DFT results

- Ga₄Zn₅Ag (space group R3̄m): r2SCAN ΔH_f 0.06 eV/atom
- VPS₄ (space group C2/m): r2SCAN+rVV10 valence-band density-of-states effective mass 9.0 m_e, VB effective density of states at 300 K 6.8e+20 per cm³, separation of the two highest valence bands in the VBM spin channel 0.00 eV
- BaCe2AgS5 (space group I4/mcm): r2SCAN hull distance 30 meV atom⁻¹, atomisation energy per atom 5.01 eV/atom, mass density 5.29 g/cm³
- AlPd₂Mg₈ (space group C2/m): r2SCAN ΔH_f -0.23 eV/atom
- RhSr₂As (space group Amm2): r2SCAN+rVV10 ε″ (interband, 0.5 eV) 6.2, ε″ (interband, 0.75 eV) 5.1, ε″ (interband, 1 eV) 4.1, ε″ (interband, 1.25 eV) 5.1, ε″ (interband, 1.5 eV) 15, ε″ (interband, 2 eV) 17
- Zn₄Pt (space group I4/m): r2SCAN (remark: metallic, and in good metals electrons carry most of the heat) κ_el at 300 K from the Wiedemann–Franz relation 69 W/(m·K), B/G 2.53, longitudinal sound velocity v_L 4.36 km s⁻¹, speed of sound (transverse waves) 2.22 km s⁻¹, average elastic wave velocity v_m 2.49 km s⁻¹, θ_Debye 307 K, minimum lattice contribution to the thermal conductivity 0.84 W/(m·K)
- V₂CrCl₆ (space group P1̄): r2SCAN+U+rVV10 shifted to the HSE06 gap n(589 nm) at 37° from the b axis 1.81, refractive index at 589 nm in a direction 11° from the a axis 1.90, principal refractive index at 589 nm (axis inclined 43° to c) 1.91
- CaMnIn4Se8 (space group R3m): r2SCAN+rVV10 average Bader charge of Ca 1.47 e, average Bader charge of Mn 1.20 e, average Bader charge of In 1.24 e, average Bader charge of Se -0.95 e